DFT results

[GGA-PBEsol] cubic intermetallic Li3Au (Fm-3m, No. 225) (remark: doubtful: the result may have an error that comes from the set-up or the analysis): ρ_0λ averaged over transport directions = 12.54 10⁻¹⁶ Ω m²
[PBEsol+D3] tetragonal Mg3STe2 (I-4m2, No. 119): Debye temperature from elastic constants = 209.1 K